## H_i near the o-HfO2(100)/a-SiO2 interface, 0.9 Å inside a-SiO2 from interface 1, coordinated by 1 O (q = +1) or 1 Si (q = -1)
r²SCAN results
remark: one site in one model; one charge is only metastable; the H stays a proton, with its electrons on the stack's own atoms; the same calculation in HSE06 missed its lab check
CTL (+1/0) relative to the o-HfO2 VBM: 4.94 eV

## H_i near the o-HfO2(100)/a-Al2O3 interface, 1.5 Å into the orthorhombic HfO2 from interface 1, bonded to 1 Hf + 1 O at charge +1, bonded to 2 Hf at charge -1
TASK results
remark: one site in one model; the same calculation in HSE06 missed its lab check
CTL (+1/-1) relative to the o-HfO2 VBM: 3.42 eV